Q: What does scalar-relativistic Hartree-Fock give for an isolated pair of neutral Rb and I atoms (lowest electronic state found, relative to the separate atoms) (remark: not checked against measurements)?
A: The pair potential V(r) at r = 0.7 Å is 1002.3 eV, the pair potential V(r) at r = 0.8 Å is 612.2 eV, the pair potential V(r) at r = 0.9 Å is 390.2 eV, the pair potential V(r) at r = 1 Å is 260.9 eV, the pair potential V(r) at r = 1.1 Å is 180.7 eV and the pair potential V(r) at r = 1.2 Å is 127.5 eV.

Task: estimate the DFT (r2SCAN) result for the vacancy-vacancy pair (V_Si–V_Si) in 4H-SiC (space group P63mc) (Si_h–Si_k site pair, M(q = -2) = 6 μ_B, M(q = -3) = 5 μ_B, metastable state for q = -2 and for q = -3) (remark: the same atoms are lower as another defect; the pair isn't bound at some charges).
Answer: ΔQ (-2/-3) 0.64 amu^½ Å and ΔR_max between charge states -2 and -3 0.05 angstrom

Task: estimate the RPBE on rescaled rev-vdW-DF2 geometries result for a single Cu-for-W substitution in the uppermost atomic plane of W(110) (remark: the same calculation in rev-vdW-DF2 missed its lab check on pure metals).
Answer: substitution energy of Cu for W relative to bulk Cu and bulk W 0.37 eV and ΔE_seg (this site minus the equivalent site at 4.4 Å depth) -1.08 eV

Task: estimate the scalar-relativistic r2SCAN result for a single gas-phase pair of neutral Co and Kr atoms (lowest electronic state found, positive when Kr carries the partial positive charge).
Answer: dipole moment with the atoms 0.6 Å apart -1.18 D, dipole moment with the atoms 0.7 Å apart -0.82 D, dipole moment with the atoms 0.8 Å apart 1.89 D, dipole moment with the atoms 0.9 Å apart 0.63 D, dipole moment with the atoms 1 Å apart -0.32 D and dipole moment with the atoms 1.1 Å apart -0.81 D

Q: What does hybrid DFT (HSE06) give for an O interstitial (O_i) in beta-Ga2O3 (charge +1, spin 1/2, about C1 symmetry, nucleus: Ga with 6 O at 1.90 to 2.03 Å, 2.0 Å from the atom with the most spin)?
A: The e²qQ/h for ⁶⁹Ga is -5.48 MHz, the asymmetry parameter of the electric-field-gradient (EFG) tensor is 0.56, the spin density integrated over the atom's Voronoi cell is 0.001 electrons, the atomic s spin population ρ_s (PAW sphere) is -0.001 electrons, the p-orbital spin population in the atom's PAW sphere is -0.001 electrons and the d-orbital spin population in the atom's PAW sphere is 0.002 electrons.

Q: What does hybrid DFT (HSE06) give for Hf on In's site next to a vacancy of In in InGaZnO4 (space group P2/m) (Ga and Zn ordered in rows, charge -1, spin 1/2, on the In site with 6 O at a mean 2.19 Å and the In site with 6 O at a mean 2.19 Å, about C1 symmetry, nucleus: Hf with 6 O at 1.96 to 2.25 Å, part of the defect, 5.24 Å from the atom with the most spin)?
A: The spin density integrated over the atom's Voronoi cell is 0.000 electrons.

Q: What does LAK on r2SCAN geometries give for an In atom (bonded to 5 O; 3.12 Å from the defect) at interstitial H (charge +1; as a hydroxyl; nearest metals In at 2.6 Å, In at 2.6 Å, Ga at 2.7 Å, In at 3.1 Å and Zn at 3.2 Å) in amorphous InGaZnO_x (In/Ga/Zn molar ratio 10/1/1) (remark: such values missed their lab check, which had only other elements; a learned potential made the glass)?
A: The ¹¹⁵In NQCC (C_Q) is 114 MHz.

Task: estimate the LC-ωPBE-D3(BJ)/SMD//B3LYP-D4 result for the reaction of H2O with SiH(OH)2(GeH3) in water to give SiH(OH)3 and GeH4 (1 M undissociated species in pure water, implicit solvent only) (remark: checked against only a few measurements).
Answer: free-energy change ΔG from reactants to products at 25 °C -104.4 kJ/mol

Q: What does transition-state theory on ωB97M-V//r2SCAN+rVV10 give for the reaction O-[C4H12NSi]* + HfCp(NMe2)3 → O-Hf(C5H5)(NMe2)2* + [C4H12NSi]NMe2 (HfCp(NMe2)3 = (cyclopentadienyl)tris(dimethylamido)hafnium) at a full inhibitor layer of bis(dimethylamino)dimethylsilane (bound by SiMe2(NMe2)2 + H* → SiC4H12N* + C2H7N; 1.7 per nm²) on amorphous HfO2 surface with an OH density of 6.7 nm⁻² (A = 1.19 nm², P = 10 Pa) (remark: not checked against measurements; a higher saddle may lie on the way; an unconfirmed saddle; one patch of a glass that a learned potential made; other bonds change too; with estimated vibrations)?
A: The base-10 logarithm of the unimolecular rate constant from the adsorbed state in s⁻¹ at 250 °C is -10.1.

Task: estimate the r2SCAN+rVV10 result for the etch step PF3(g) → F (on 3 Sr and 1 Ti) + PF2 (on 1 O and 2 Sr) (PF3 breaking its P-F bond) on bare tetragonal SrTiO3(001), SrO-ended (1.21 nm² cell) (remark: the saddle covers only a later part of the step; the saddle may be that of another motion).
Answer: r(F-P) at the TS, bond broken 2.66 angstrom and lower limit of the imaginary vibrational frequency at the transition state 46 cm-1

Q: What does r2SCAN on r2SCAN+rVV10 geometries give for reacted SiBr4 (split into BrSi (on Ru) and 3 × Br (on Ru)) on adsorbate-free Ru(0001) (surface coverage 0.99 nm⁻²) (remark: other products may be lower)?
A: The work function (WF) of the surface with the adsorbed species is 4.88 eV.

Q: What does r2SCAN+rVV10//rev-vdW-DF2 give for the dissociation of adsorbed Al(CH3CH(CH2)CH3)(Cp) into adsorbed Al(Cp) and CH3CH(CH2)CH3 fragments on the Al/Sc-terminated Al3Sc(111) surface (remark: this method puts whole depositions too far uphill)?
A: The surface reaction energy ΔE, each adsorbate in its own cell is -0.22 eV.